At the HSE06 hybrid DFT level, 8H-zinc monosulfide (space group #186) ((11-20) biaxial strain, ε = +1.2%) shows a calculated band gap of 3.18 eV. Experimentally, unstrained ZnS (8H, P63mc) has a band gap of 3.83 eV. According to HISS, Ti4Rh4As3P (space group Pm) has a calculated band gap of 0.00 eV. At the DD-r²SCANH level, orthorhombic CuNaSe (space group #67) shows a calculated band gap of 3.46 eV. At the HSE06 hybrid DFT level, M'-type lutetium orthotantalate shows a calculated band gap of 5.68 eV. At the BLYP level, monoclinic Ag₄V (space group #12) shows a calculated band gap of 0.00 eV. According to BLYP, tetragonal W₂Zr₃ (space group #139) (using the Ta₃W₂ cell parameters) has a calculated band gap of 0.00 eV. According to HSE06 hybrid DFT, trigonal Pb₃P₂Se₆ (space group #147) has a calculated band gap of 1.30 eV. At the HSE12s level, monoclinic BaSeF₆ (space group #5) (using the BaSF₆ cell parameters) shows a calculated band gap of 6.30 eV. According to HSE06 hybrid DFT, hexagonal YGe (space group #194) (NiAs-type before relaxation) has a calculated band gap of 0.00 eV. As measured, YGe (Cmcm) has a band gap of 0 eV (metallic, no gap). At the HSE06 hybrid DFT level, cubic HfAu₃NaTe₄ (space group #215) (+3.6% biaxial (001) strain at constant perpendicular cell length) shows a calculated band gap of 1.07 eV. According to r2SCAN meta-GGA, Ti3NbSi2 (space group Cmmm) has a calculated band gap of 0.00 eV. According to HSE06 hybrid DFT, orthorhombic Bi₂Se₃ (dibismuth triselenide) (space group #56) has a calculated band gap of 1.73 eV. In experiments on Bi2Se3 (phase not stated), the band gap is 0.3 eV (bulk, approximate). According to HSE06 hybrid DFT, hexagonal SnZr₄C₂Se (space group #187) ((0001) biaxial strain, ε = -1.5%) has a calculated band gap of 0.00 eV. According to r2SCAN meta-GGA, hexagonal Co₃Mn₂Si (space group #194) has a calculated band gap of 0.00 eV. According to HSE06+D3, PICl6 (space group P-421m) (at 2 GPa) has a calculated band gap of 3.58 eV. According to HSE06 hybrid DFT, Ca2Ga2O5 (space group Ima2) (+2% biaxial strain in the (001) plane) has a calculated band gap of 3.57 eV.